| formula | space group | system | theory | remark | result |
|---|---|---|---|---|---|
| Ba2SrWO6 | No. 148 | lanthanum dopant on a strontium site, optimal growth conditions for forming the defect | r²SCAN with HSE06 band edges | further charges may be stable | E_form (EF at midgap) -1.57 eV |
| diamond (C) | - | substitutional phosphorus paired with substitutional silicon | HSE06 | - | pair binding energy for (P_C–Si_C)^{+} from P_C^{+} + Si_C^{0} (> 0 is attractive) -1.85 eV; pair binding energy for (P_C–Si_C)^{-} from P_C^{0} + Si_C^{0} + e⁻ (> 0 is attractive) -1.01 eV |